Calculated properties

gaseous GeCl2(NCMe), name: (acetonitrile)dichlorogermanium | binary-encounter-Bethe (BEB) theory on Hartree-Fock orbitals with an ωB97M-V threshold (remark: this method missed its lab check) | total electron ionization (EI) cross-section maximum 15.9 Å²
VSi2 [P6222], free-standing 0.74 nm thick (10-11) film, 16 atomic layers, both faces Si-terminated and cut 0.60 Å above the next Si layer, 300 K, current along [1-210] | r²SCAN (remark: not checked against measurements; magnetic here, unlike the bulk, perhaps spuriously; functionals differ widely on its moments) | ballistic Landauer conductance per width 2.12 G₀/nm | area-specific ballistic conductance G_bal/A 0.222 ×10¹⁵ S/m² | (G_bal/A)/(G_bal/A)_bulk 0.543 | conductivity relative to bulk at the same constant relaxation time 0.409 | majority-spin fraction of the ballistic conductance 32 %
alpha-Al2O3 [R-3c], beryllium at the aluminum position (BeAl), charge +2, spin 3/2, about C3 symmetry, nucleus: Al with 6 O at 1.83 to 2.00 Å, 1.9 Å from the atom with the most spin, mean of 3 alike | HSE06 | e²qQ/h of ²⁷Al -2.60 MHz | electric field gradient asymmetry parameter 0.05 | Voronoi atomic spin population ρ -0.008 electrons | s-projected spin magnetization within the atom's PAW sphere -0.003 electrons | p-orbital spin population in the atom's PAW sphere -0.005 electrons | integrated d spin density inside the atomic PAW sphere -0.001 electrons
1st TS of Ge-O scission in GeO2 wet etching (etchant H3PO4, water solvent, cluster model Ge(OH)3-OGe(OH)3), 6 further explicit waters, etchant at 1 mol/L, associative path; at this point: Ge-O forms | ωB97M-V/SMD//B3LYP-D4 | Ge-O WBO (bond to leaving group) 0.72 | IAO charge on the central Ge atom 1.76 e | IAO-derived partial atomic charge on the O being displaced -0.91 e | Wiberg bond index of the forming Ge–O bond 0.18
near-interface Ga vacancy in a pseudomorphic In0.5Ga0.5As/InP(001) heterostructure, d = 8.1 Å from interface 1 into In0.5Ga0.5As, NN: 4 As | HSE06 (remark: one site in one model; the defect moves or rebonds away from this site) | total spin magnetisation in charge state +3 0.00 Bohr magnetons | shortest As···As separation across the vacancy, charge state +3 2.47 Å
pristine β-Si3N4(0001), surface Si atom (bonded to 3 N, and to Co of the adsorbate; 0.2 Å below the adsorbate-free surface's top heavy atom) beside intact adsorbed CoCp(CO)2, areal coverage of 0.67 per square nanometer | r2SCAN+rVV10 (remark: the surface is metastable, as it has a lower form) | d_min(Si–N) 1.75 Å | longest Si–N bond length 1.80 Å | distance from surface Si to the bonded Co atom of the adsorbate 2.19 Å
the reaction CH3OH* → CH3O* + H* on Ru(10-15) precovered with 1.2 dmbd per nm², 1.69 nm² cell, dmbd: 2,3-dimethylbutadiene | rev-vdW-DF2 (remark: this method missed its lab check on clean surfaces' barriers; the clean surface's cell may differ in width) | transition-state energy relative to that on the clean surface, both referenced to the gas phase 0.09 eV
InGaZnO4 [P2/m], vacancy-tungsten pair (VGa–WIn), Ga and Zn ordered in rows, charge -1, spin 1/2, on the In site with 6 O at a mean 2.19 Å, about C1 symmetry, nucleus: In with 6 O at 2.12 to 2.26 Å, 3.34 Å from the atom with the most spin | HSE06 (remark: sensitive to the k-mesh; the isotropic part lacks core polarization) | isotropic hyperfine coupling constant a_iso for ¹¹⁵In 318 MHz | anisotropic ¹¹⁵In hyperfine interaction constant b (A∥ = a + 2b) 4.69 MHz
(101)-oriented alpha-cristobalite SiO2 with 4.9 Q3 Si-OH surface sites per nm², band of the O-H stretch of hydrogen-bonded OH bonded to Si (one mode per cell) at the reacting site after the step O-HfBr3* + NH3 → O-HfBr2(NH2)* + HBr (earlier: HfBr4 binds at O-H and loses Br as HBr), 1.6 nm² per periodic cell | r2SCAN+rVV10 (remark: not checked against measurements; the product may have lower forms) | out-of-plane IR intensity per cell 310 km/mol
CHCCHCHCC on the (100) surface of rhodium | rev-vdW-DF2 (remark: this method missed its lab check) | formation energy referenced to gas-phase CH4 and H2 5.33 eV
hydroxylated monoclinic HfO2 (-111) with terminal and bridging OH densities of 2.3 and 2.3 nm⁻², one impact of a neutral 50 eV Ar atom, incident along the normal, aimed at a point 0.1 Å from the highest Hf atom, on a line that passes 1.78 Å from O 0.7 Å below the top and 0.10 Å from Hf 1.7 Å below the top, slab at 0 K | r2SCAN molecular dynamics (remark: the pseudopotentials make the closest collision's repulsion too high; the total energy wasn't well conserved; one trajectory, not a mean) | end-of-run kinetic energy of the non-escaping atoms at t = 476 fs 8.97 eV | final potential energy gain after 476 fs 10.38 eV | total energy absorbed by the damping that represents the bulk at the final time of 476 fs 10.93 eV
otherwise uncovered (110) surface of InSb, reaction H2(g) + CH3* → H* + CH4(g) (exchange with a surface group; the molecule's H atom bonds to the surface group's C atom, and the rest of the molecule stays on the surface) at a surface In atom, adjacent Sb-H group, surface supercell of 1.80 nm² | r2SCAN+rVV10 (remark: not checked against measurements) | E_a from the adsorbed state 1.33 eV | saddle-point energy relative to the separated reactants 1.25 eV | reverse activation energy from the adsorbed products 1.61 eV | overall kinetic barrier for reaction and desorption (largest cumulative climb between any state and a later one) 1.33 eV
4H-SiC, phosphorus-boron pair (PC–BC), 4H polytype, charge +1, spin 1/2, on the quasi-cubic site of C and the quasi-cubic site of C, about C1 symmetry, nucleus: Si with 4 C at 1.88 to 1.90 Å, 4.76 Å from the atom with the most spin | DD-PBE0 on HSE06 geometries | Voronoi atomic spin population ρ 0.014 electrons
reaction Zr(cyclo[C(CH2)CHCHCHCH])(MeCp)* → Zr(MeCp)* + cyclo[C(CH2)CHCHCHCH]* on Al-terminated D023-ZrAl3(110) | harmonic transition-state theory on rev-vdW-DF2 (remark: this method missed its lab check on barriers; only an estimate, as no saddle converged) | log10 k_f(200 °C) in s⁻¹ 5.1 | log10 k_f(300 °C) in s⁻¹ 6.6 | log10 k_f(400 °C) in s⁻¹ 7.6 | base-10 logarithm of the per-site reverse rate constant in s⁻¹ at 300 °C and unit coverages 0.4
diamond-cubic Ge [Fd-3m], W on Ge's site, neutral, 2 unpaired electrons | PBEsol (partly with r2SCAN force constants) + T-matrix (remark: not checked against measurements; leaves out scattering by the defect's spin or reorientation; from a small supercell, whose images affect the defect strongly; the host's gap nearly or wholly closes in this functional) | frequency of the lowest phonon-scattering resonance, sharp or broad, determined from scattering phase shifts 1.6 THz
amorphous gallium-zinc oxide (2:1 Ga:Zn), O atom (bonded to 2 Ga and 1 Zn at 1.83 to 1.95 Å), sample 4, generated by quenching, no defect introduced | r²SCAN (remark: such values missed their lab check; a learned potential made the glass) | C_Q (e²qQ/h) of ¹⁷O 6.11 MHz | quadrupolar asymmetry parameter η_Q 0.35